SrMg5In2 (space group Immm), (010) surface, 8.7 Å film by DFT-r2SCAN => work function 3.43 eV
LaPt2SnP (space group P4/nmm), (110) surface, 6.7 Å film by DFT-PBEsol => work function 3.96 eV
WIr3, (100) thin film, thickness ≈ 9 Å, indexed as {0001} in the underlying hexagonal cell, Co substituted for the outermost Ir by DFT-r2SCAN => work function 4.61 eV
rhombohedral CaPdCuGa (11-20) surface (space group #160), 4.3 Å thin film by DFT-PBEsol (remark: doubtful) => work function 3.85 eV
tetragonal Sc4Rh3Cu (110) surface (space group #123), 6.7 Å thin film by DFT-HSE06 => work function 3.87 eV
AgSb2F12 (space group P-1), sheet, 1 layer by r²SCAN+D3(BJ) => work function 9.89 eV
triclinic Pd8GaTe2 (001) surface (space group #2), 12.7 Å thin film by DFT-HSE06 (remark: doubtful: the cells may differ in a second way, such as a distortion that only some of them made, so their differences needn't come from the stated change) => work function 4.83 eV
cubic MgPtAgGa (110) surface (space group #216), 6.7 Å thin film by r²SCAN+SOC => work function 4.35 eV
tetragonal MgPt5Pd2 (100) surface (space group #139), 7.8 Å thin film by BEEF-vdW => work function 5.24 eV
Ba2TaAs3, (100) thin film, slab thickness of about 13 Å, surface indexed in the ordered cell by HSEsol (remark: doubtful: this k-mesh is coarse for a metal) => work function 2.28 eV
RhAu4, (101) film, about 10 Å thick ({531} on the underlying cubic axes), with Cu for the outermost Au by DFT-PBEsol => work function 5.13 eV
tetragonal Sc3HfCu2 (110) surface (space group #99), 9.0 Å thin film by DFT-PBEsol => work function 3.36 eV
NbCoTe2 (space group Cmce), sheet, 2 layers by r²SCAN+D3(BJ) => work function 4.55 eV
tetragonal V2Au3 (110) surface (space group #129), 7.0 Å thin film by DFT-r2SCAN (remark: not the ground state; doubtful) => work function 4.59 eV
orthorhombic Y2Au (001) surface (space group #62), 13.3 Å thin film by HISS => work function 2.74 eV
La3Ag2Al4, (001) thin film, about 8 Å thick, orientation given in the ordered crystal's axes, with indium in place of the outermost aluminum by HSE12s => work function 3.60 eV